crystal; symmetry; theory; average nearest-neighbor distance around Zn (CN = 8) [Å]
Cs2Ag2ZnHgSe4; C222; HSE06; 2.846